Relaxed structures from a DFT study of a Ga vacancy near the interface of pseudomorphic Al0.5Ga0.5N on GaN(0001)

They can include metastable forms and reference structures, such as a clean host or a free molecule. Learned potentials proposed many of the starting structures, and made any amorphous part.

A periodic cell (Al80Ga239N320, charge -2, net moment 1 μB), relaxed in HSE06:
639
Lattice="12.7344 11.0283 0 -12.7344 11.0283 0 0 0 25.6158" pbc="T T T"
N 0.006 1.843 0.728
N -4.779 4.594 0.683
N -1.59 4.598 0.727
N 1.582 4.604 0.658
N 4.766 4.602 0.709
N -6.371 7.35 0.683
N -3.184 7.354 0.728
N -0.007 7.355 0.68
N 3.175 7.355 0.704
N 6.376 7.355 0.66
N -11.142 10.11 0.726
N -7.962 10.104 0.681
N -4.777 10.112 0.728
N -1.597 10.111 0.684
N 1.592 10.111 0.727
N 4.772 10.104 0.684
N 7.961 10.113 0.726
N 11.142 10.111 0.683
N -9.55 12.853 0.658
N -6.371 12.865 0.711
N -3.192 12.868 0.685
N -0.002 12.868 0.729
N 3.18 12.864 0.684
N 6.368 12.867 0.729
N 9.55 12.868 0.683
N -4.777 15.629 0.667
N -1.594 15.625 0.728
N 1.587 15.621 0.684
N 4.775 15.623 0.728
N -3.18 18.385 0.726
N -0.003 18.378 0.683
N 3.184 18.38 0.728
Ga -3.184 3.676 1.341
Ga -4.781 6.43 1.339
Ga 1.595 6.425 1.341
Ga -6.377 9.19 1.34
Ga -0.004 9.185 1.341
Ga -1.604 11.947 1.341
Ga 4.769 11.934 1.342
Ga -7.975 11.952 1.337
Ga 11.145 11.951 1.342
Ga -6.393 14.725 1.308
Ga -3.203 14.709 1.341
Ga 3.177 14.698 1.339
Ga -4.792 17.465 1.338
Ga 1.584 17.458 1.339
Ga -0.005 20.218 1.34
Ga 0.023 3.689 1.368
Ga 3.175 3.675 1.389
Ga -1.582 6.436 1.354
Ga 4.777 6.436 1.406
Ga -9.549 9.196 1.352
Ga -3.181 9.195 1.352
Ga 3.189 9.175 1.367
Ga 6.36 9.173 1.353
Ga 9.554 9.197 1.353
Ga 1.594 11.945 1.355
Ga 7.966 11.949 1.354
Ga -11.126 11.961 1.366
Ga -4.784 11.957 1.354
Ga -0.001 14.707 1.352
Ga 6.372 14.705 1.353
Ga -1.592 17.466 1.353
Ga 4.779 17.464 1.352
N 3.049 3.58 3.235
N -6.143 14.577 3.215
N -3.195 3.683 3.299
N -0.028 3.687 3.312
N -4.781 6.433 3.3
N -1.595 6.441 3.308
N 1.585 6.437 3.293
N 4.794 6.591 3.251
N -9.553 9.179 3.307
N -6.374 9.184 3.3
N -3.186 9.191 3.307
N -0.011 9.194 3.3
N 3.163 9.215 3.312
N 6.393 9.226 3.303
N 9.559 9.2 3.307
N -11.157 11.907 3.311
N -7.97 11.929 3.295
N -4.778 11.939 3.31
N -1.602 11.95 3.301
N 4.772 11.95 3.3
N 11.141 11.95 3.3
N 1.583 11.958 3.308
N 7.968 11.965 3.307
N -3.181 14.708 3.302
N 0 14.708 3.307
N 3.179 14.703 3.299
N 6.365 14.707 3.307
N -4.767 17.477 3.296
N -1.592 17.463 3.308
N 1.588 17.456 3.299
N 4.775 17.459 3.307
N -0.008 20.204 3.299
Ga 0.015 1.85 3.924
Ga -4.778 4.596 3.938
Ga -1.592 4.598 3.935
Ga 1.65 4.58 3.922
Ga 0.016 7.346 3.935
Ga 3.225 7.312 3.92
Ga 6.333 7.343 3.929
Ga -6.369 7.352 3.938
Ga -3.183 7.351 3.934
Ga -11.151 10.099 3.937
Ga -7.969 10.108 3.939
Ga -4.78 10.104 3.936
Ga -1.594 10.11 3.937
Ga 1.588 10.11 3.935
Ga 4.775 10.093 3.927
Ga 7.963 10.122 3.936
Ga 11.148 10.116 3.936
Ga -9.558 12.905 3.928
Ga -3.195 12.872 3.939
Ga -0.008 12.868 3.935
Ga 3.182 12.862 3.936
Ga 6.365 12.863 3.932
Ga 9.559 12.876 3.936
Ga -1.593 15.626 3.937
Ga 1.591 15.621 3.938
Ga 4.772 15.62 3.934
Ga -3.189 18.391 3.936
Ga -0.004 18.377 3.939
Ga 3.18 18.376 3.935
Ga -6.402 12.829 3.964
Ga -4.76 15.671 3.967
N -0.001 1.837 5.893
N -4.779 4.596 5.898
N -1.597 4.598 5.899
N 1.588 4.596 5.895
N -6.369 7.35 5.898
N -3.186 7.351 5.896
N -0.001 7.354 5.898
N 3.181 7.358 5.895
N 6.378 7.366 5.9
N -11.146 10.099 5.9
N -7.961 10.104 5.9
N -4.776 10.104 5.897
N -1.594 10.11 5.898
N 1.587 10.114 5.898
N 4.775 10.112 5.895
N 7.964 10.118 5.9
N 11.144 10.111 5.898
N -9.556 12.852 5.899
N -6.366 12.854 5.905
N -3.185 12.866 5.899
N -0.003 12.868 5.896
N 3.182 12.867 5.897
N 6.366 12.868 5.895
N 9.552 12.871 5.898
N -4.764 15.628 5.908
N -1.59 15.623 5.897
N 1.592 15.622 5.897
N 4.773 15.622 5.895
N -3.181 18.384 5.899
N -0.001 18.377 5.899
N 3.182 18.376 5.896
N 4.792 4.586 6.088
Ga -3.181 3.679 6.527
Ga 0.012 3.681 6.515
Ga 3.22 3.693 6.482
Ga -4.775 6.433 6.527
Ga -1.587 6.433 6.524
Ga 1.607 6.425 6.514
Ga 4.779 6.394 6.481
Ga -9.553 9.19 6.527
Ga -6.37 9.192 6.527
Ga -3.184 9.188 6.527
Ga 0.002 9.187 6.524
Ga 3.185 9.178 6.516
Ga 6.367 9.186 6.52
Ga 9.55 9.193 6.526
Ga -4.781 11.947 6.531
Ga -1.595 11.947 6.527
Ga 1.589 11.945 6.526
Ga 4.775 11.941 6.522
Ga 7.961 11.95 6.526
Ga -11.138 11.951 6.52
Ga -7.97 11.956 6.529
Ga 11.148 11.952 6.522
Ga -6.394 14.719 6.519
Ga -3.187 14.706 6.531
Ga -0.002 14.704 6.528
Ga 3.183 14.702 6.527
Ga 6.366 14.703 6.526
Ga -4.788 17.468 6.53
Ga -1.597 17.462 6.528
Ga 1.59 17.461 6.528
Ga 4.774 17.46 6.527
Ga -0.001 20.218 6.528
N -3.187 3.678 8.488
N -0.008 3.675 8.488
N 3.159 3.66 8.502
N -4.777 6.433 8.488
N -1.594 6.434 8.49
N 1.59 6.434 8.487
N 4.776 6.462 8.505
N -9.552 9.186 8.492
N -6.368 9.187 8.489
N -3.184 9.187 8.49
N -0.002 9.192 8.487
N 3.179 9.198 8.488
N 6.371 9.2 8.488
N 9.551 9.192 8.492
N -11.148 11.938 8.49
N -7.959 11.943 8.494
N -4.771 11.938 8.494
N -1.592 11.947 8.488
N 11.141 11.947 8.486
N 1.589 11.951 8.49
N 4.775 11.95 8.486
N 7.959 11.952 8.491
N -6.336 14.685 8.519
N -3.175 14.703 8.492
N 0.002 14.705 8.491
N 3.183 14.705 8.487
N 6.365 14.705 8.49
N -4.772 17.463 8.495
N -1.592 17.46 8.492
N 1.591 17.46 8.489
N 4.774 17.46 8.49
N -0.002 20.215 8.489
Ga 4.773 4.595 9.043
Ga 0 1.839 9.113
Ga -4.775 4.595 9.116
Ga -1.591 4.594 9.115
Ga 1.595 4.592 9.108
Ga -3.183 7.35 9.118
Ga 0.006 7.35 9.111
Ga -6.367 7.352 9.117
Ga 3.187 7.351 9.11
Ga 6.361 7.355 9.112
Ga -11.146 10.109 9.117
Ga -7.96 10.112 9.116
Ga -4.776 10.106 9.12
Ga -1.591 10.108 9.115
Ga 1.591 10.108 9.114
Ga 4.775 10.107 9.11
Ga 7.957 10.11 9.117
Ga 11.143 10.111 9.115
Ga -9.555 12.871 9.113
Ga -6.366 12.864 9.124
Ga -3.185 12.866 9.117
Ga -0.003 12.865 9.119
Ga 3.184 12.865 9.115
Ga 6.365 12.865 9.117
Ga 9.553 12.868 9.115
Ga -4.773 15.622 9.122
Ga -1.593 15.623 9.121
Ga 1.593 15.623 9.117
Ga 4.773 15.622 9.119
Ga -3.188 18.38 9.119
Ga -0.001 18.38 9.117
Ga 3.181 18.379 9.12
N -0.004 1.836 11.081
N -4.776 4.596 11.077
N -1.598 4.594 11.082
N 1.587 4.598 11.079
N 4.773 4.593 11.058
N -3.188 7.35 11.083
N -6.367 7.351 11.078
N -0.002 7.355 11.076
N 3.176 7.355 11.084
N 6.374 7.358 11.082
N -11.147 10.104 11.083
N -7.958 10.105 11.079
N -4.778 10.104 11.085
N -1.592 10.111 11.077
N 1.587 10.11 11.081
N 4.776 10.113 11.075
N 7.957 10.111 11.083
N 11.144 10.111 11.077
N -9.55 12.86 11.082
N -6.369 12.856 11.092
N -3.182 12.866 11.079
N -0.004 12.865 11.083
N 3.185 12.868 11.076
N 6.363 12.866 11.082
N 9.552 12.868 11.077
N -4.767 15.627 11.086
N -1.593 15.622 11.085
N 1.594 15.624 11.078
N 4.772 15.621 11.083
N -3.183 18.381 11.084
N 0.002 18.38 11.078
N 3.18 18.376 11.084
Ga -3.186 3.675 11.714
Ga 0.002 3.678 11.701
Ga 3.187 3.678 11.694
Ga -4.778 6.431 11.716
Ga -1.59 6.434 11.702
Ga 1.589 6.432 11.71
Ga 4.776 6.427 11.683
Ga -9.551 9.191 11.705
Ga -6.371 9.188 11.716
Ga -3.182 9.19 11.705
Ga -0.003 9.188 11.713
Ga 3.184 9.19 11.701
Ga 6.364 9.189 11.713
Ga 9.552 9.192 11.704
Ga -11.141 11.948 11.703
Ga -7.964 11.944 11.715
Ga -4.775 11.947 11.707
Ga -1.596 11.945 11.716
Ga 1.592 11.947 11.704
Ga 4.772 11.944 11.714
Ga 7.96 11.949 11.704
Ga 11.141 11.947 11.714
Ga -6.373 14.709 11.687
Ga -3.187 14.703 11.718
Ga 0.001 14.705 11.706
Ga 3.18 14.702 11.716
Ga 6.368 14.705 11.705
Ga -4.778 17.462 11.715
Ga -1.591 17.462 11.706
Ga 1.588 17.459 11.717
Ga 4.776 17.462 11.706
Ga -0.004 20.217 11.715
N -3.216 3.659 13.686
N 0.028 3.693 13.661
N 3.152 3.658 13.677
N -4.807 6.415 13.686
N 1.559 6.417 13.684
N -1.563 6.451 13.661
N 4.805 6.451 13.652
N -9.521 9.206 13.663
N -6.398 9.171 13.687
N -3.154 9.207 13.663
N -0.031 9.174 13.685
N 3.213 9.211 13.661
N 6.336 9.176 13.686
N 9.581 9.209 13.662
N -7.99 11.927 13.688
N -1.622 11.929 13.687
N 4.744 11.932 13.685
N 11.11 11.93 13.685
N -11.115 11.963 13.662
N -4.743 11.963 13.665
N 1.622 11.966 13.662
N 7.988 11.966 13.662
N -6.337 14.722 13.655
N -3.212 14.685 13.688
N 0.031 14.722 13.664
N 3.153 14.687 13.687
N 6.396 14.723 13.663
N -4.804 17.445 13.688
N 1.561 17.443 13.687
N -1.561 17.479 13.664
N 4.805 17.478 13.663
N -0.032 20.2 13.686
Ga 0.001 1.84 14.275
Al -4.777 4.594 14.265
Ga -1.59 4.596 14.275
Al 1.592 4.594 14.256
Ga 4.776 4.597 14.265
Al -6.369 7.351 14.265
Ga -3.182 7.353 14.277
Al -0.001 7.351 14.262
Ga 3.187 7.352 14.268
Al 6.363 7.351 14.257
Ga -11.142 10.111 14.276
Al -7.961 10.108 14.264
Ga -4.774 10.11 14.278
Al -1.593 10.108 14.264
Ga 1.594 10.11 14.275
Al 4.773 10.109 14.262
Ga 7.96 10.111 14.276
Al 11.14 10.109 14.264
Al -9.553 12.868 14.257
Ga -6.366 12.87 14.271
Al -3.185 12.865 14.265
Ga 0.002 12.867 14.278
Al 3.182 12.866 14.265
Ga 6.369 12.868 14.277
Al 9.549 12.866 14.264
Al -4.779 15.622 14.258
Ga -1.59 15.625 14.278
Al 1.59 15.622 14.266
Ga 4.777 15.624 14.279
Ga -3.183 18.382 14.277
Al -0.002 18.38 14.265
Ga 3.185 18.382 14.278
N 0.027 1.854 16.235
N -4.809 4.577 16.162
N -1.565 4.612 16.235
N 1.558 4.576 16.155
N 4.803 4.612 16.229
N -6.401 7.332 16.163
N -0.035 7.334 16.159
N 6.334 7.335 16.156
N -3.157 7.369 16.237
N 3.211 7.37 16.231
N -11.115 10.125 16.236
N -7.992 10.089 16.162
N -4.748 10.125 16.237
N -1.626 10.091 16.161
N 1.619 10.127 16.235
N 4.742 10.092 16.16
N 7.987 10.127 16.236
N 11.11 10.091 16.161
N -9.585 12.847 16.157
N -3.216 12.847 16.162
N 3.15 12.848 16.162
N 9.517 12.848 16.161
N -6.339 12.882 16.233
N 0.028 12.883 16.238
N 6.395 12.884 16.237
N -4.808 15.604 16.157
N -1.563 15.64 16.238
N 1.559 15.605 16.163
N 4.803 15.64 16.238
N -3.155 18.398 16.236
N -0.033 18.362 16.162
N 3.212 18.396 16.238
Ga -3.193 3.671 16.804
Al 0.005 3.68 16.795
Ga 3.174 3.672 16.796
Ga -4.785 6.428 16.805
Al -1.588 6.436 16.798
Ga 1.582 6.428 16.798
Al 4.779 6.436 16.792
Al -9.547 9.193 16.8
Ga -6.377 9.185 16.805
Al -3.179 9.193 16.8
Ga -0.01 9.185 16.803
Al 3.188 9.193 16.796
Ga 6.357 9.185 16.8
Al 9.555 9.194 16.799
Ga -7.969 11.943 16.799
Ga -1.602 11.942 16.805
Ga 4.765 11.942 16.804
Ga 11.133 11.942 16.803
Al -11.138 11.951 16.796
Al -4.772 11.951 16.798
Al 1.596 11.95 16.8
Al 7.963 11.951 16.8
Al -6.364 14.708 16.793
Ga -3.195 14.7 16.802
Al 0.004 14.707 16.801
Ga 3.173 14.699 16.806
Al 6.372 14.707 16.801
Ga -4.786 17.456 16.799
Al -1.588 17.465 16.8
Ga 1.582 17.456 16.806
Al 4.78 17.464 16.802
Ga -0.01 20.214 16.804
N 0.032 3.696 18.689
N -1.56 6.453 18.692
N 4.809 6.454 18.686
N -9.518 9.209 18.693
N -3.15 9.21 18.694
N 3.216 9.212 18.689
N 9.584 9.211 18.693
N -11.11 11.966 18.69
N -4.742 11.967 18.692
N 1.625 11.968 18.694
N 7.992 11.968 18.694
N -6.334 14.724 18.687
N 0.034 14.724 18.695
N 6.4 14.724 18.696
N -1.558 17.481 18.694
N 4.808 17.481 18.696
N -3.217 3.658 18.763
N 3.151 3.658 18.755
N -4.808 6.415 18.764
N 1.558 6.416 18.756
N -6.399 9.171 18.763
N -0.033 9.173 18.761
N 6.335 9.174 18.759
N -7.991 11.928 18.758
N -1.624 11.929 18.764
N 4.743 11.931 18.763
N 11.109 11.929 18.762
N -3.216 14.686 18.761
N 3.151 14.686 18.765
N -4.807 17.444 18.758
N 1.559 17.443 18.765
N -0.033 20.2 18.763
Ga 0.007 1.844 19.331
Al -4.782 4.592 19.335
Ga -1.584 4.6 19.333
Al 1.585 4.592 19.327
Ga 4.782 4.601 19.327
Al -6.374 7.349 19.335
Al -0.007 7.349 19.33
Al 6.36 7.35 19.327
Ga -3.176 7.357 19.335
Ga 3.191 7.357 19.328
Ga -11.136 10.115 19.333
Al -7.966 10.106 19.331
Ga -4.768 10.115 19.334
Al -1.598 10.106 19.334
Ga 1.599 10.114 19.333
Al 4.768 10.106 19.331
Ga 7.966 10.114 19.334
Al 11.136 10.107 19.334
Al -9.558 12.864 19.327
Ga -6.36 12.872 19.33
Al -3.191 12.863 19.332
Ga 0.007 12.871 19.336
Al 3.177 12.863 19.335
Ga 6.375 12.871 19.336
Al 9.544 12.863 19.334
Al -4.783 15.62 19.329
Ga -1.585 15.629 19.334
Al 1.585 15.62 19.335
Ga 4.783 15.628 19.337
Ga -3.177 18.386 19.332
Al -0.007 18.378 19.334
Ga 3.191 18.386 19.336
N -4.812 4.575 21.226
N 1.554 4.575 21.214
N -6.403 7.332 21.226
N -0.038 7.334 21.219
N 6.332 7.334 21.215
N -7.995 10.087 21.221
N -1.629 10.09 21.225
N 4.739 10.091 21.22
N 11.107 10.09 21.224
N -9.588 12.845 21.215
N -3.219 12.846 21.222
N 3.147 12.846 21.226
N 9.515 12.847 21.225
N -4.811 15.603 21.218
N 1.556 15.603 21.227
N -0.036 18.361 21.225
N 0.029 1.856 21.288
N -1.563 4.614 21.291
N 4.805 4.614 21.282
N -3.155 7.37 21.294
N 3.212 7.372 21.283
N -11.113 10.126 21.291
N -4.746 10.127 21.293
N 1.62 10.128 21.291
N 7.989 10.128 21.291
N -6.337 12.884 21.288
N 0.029 12.884 21.295
N 6.397 12.884 21.295
N -1.562 15.642 21.293
N 4.805 15.641 21.296
N -3.153 18.4 21.29
N 3.213 18.398 21.295
Ga -3.193 3.671 21.868
Al 0.005 3.68 21.863
Ga 3.172 3.672 21.86
Ga -4.786 6.427 21.868
Al -1.586 6.437 21.867
Ga 1.581 6.428 21.86
Al 4.779 6.437 21.86
Al -9.547 9.195 21.867
Ga -6.379 9.186 21.866
Al -3.179 9.194 21.868
Ga -0.011 9.184 21.867
Al 3.188 9.193 21.865
Ga 6.355 9.184 21.864
Al 9.555 9.195 21.867
Ga -7.972 11.942 21.86
Ga -1.604 11.942 21.868
Al 1.596 11.949 21.869
Ga 4.764 11.939 21.868
Ga 11.133 11.943 21.868
Al -11.139 11.952 21.863
Al -4.772 11.952 21.865
Al 7.964 11.95 21.869
Al -6.365 14.71 21.862
Ga -3.197 14.699 21.864
Al 0.003 14.708 21.869
Ga 3.172 14.697 21.868
Al 6.372 14.707 21.869
Ga -4.788 17.457 21.86
Al -1.589 17.466 21.867
Ga 1.58 17.456 21.868
Al 4.78 17.465 21.869
Ga -0.011 20.214 21.867
N 4.809 6.457 23.744
N -3.218 3.658 23.822
N 0.032 3.696 23.751
N 3.146 3.657 23.805
N -4.811 6.414 23.823
N 1.554 6.416 23.806
N -1.558 6.454 23.758
N -9.517 9.21 23.759
N -6.402 9.17 23.822
N -3.15 9.211 23.761
N -0.036 9.172 23.821
N 3.218 9.214 23.752
N 6.332 9.174 23.814
N 9.586 9.212 23.759
N -7.994 11.925 23.808
N -1.628 11.929 23.823
N 4.74 11.927 23.823
N 11.109 11.929 23.822
N -11.111 11.967 23.752
N -4.74 11.967 23.756
N 1.625 11.968 23.761
N 7.994 11.969 23.76
N -6.334 14.726 23.751
N -3.218 14.685 23.818
N 0.033 14.725 23.761
N 3.148 14.684 23.824
N 6.401 14.725 23.762
N -4.808 17.444 23.809
N 1.556 17.442 23.823
N -1.558 17.482 23.759
N 4.809 17.482 23.762
N -0.035 20.199 23.822
Ga 0.009 1.846 24.399
Al -4.778 4.593 24.403
Ga -1.582 4.598 24.398
Al 1.588 4.596 24.398
Ga 4.771 4.605 24.395
Al -0.001 7.349 24.403
Al 6.36 7.349 24.399
Al -6.372 7.351 24.403
Ga -3.176 7.355 24.395
Ga 3.188 7.353 24.393
Ga -11.138 10.118 24.397
Al -7.965 10.11 24.401
Ga -4.772 10.115 24.395
Al -1.596 10.107 24.404
Ga 1.6 10.109 24.398
Al 4.77 10.102 24.406
Ga 7.961 10.111 24.397
Al 11.138 10.109 24.403
Al -9.556 12.867 24.398
Ga -6.368 12.87 24.384
Al -3.192 12.866 24.403
Ga 0.004 12.869 24.395
Al 3.179 12.862 24.404
Ga 6.372 12.867 24.396
Al 9.548 12.865 24.404
Al -4.783 15.626 24.393
Ga -1.591 15.628 24.395
Al 1.586 15.621 24.403
Ga 4.78 15.626 24.395
Ga -3.183 18.385 24.395
Al -0.006 18.38 24.403
Ga 3.187 18.386 24.394
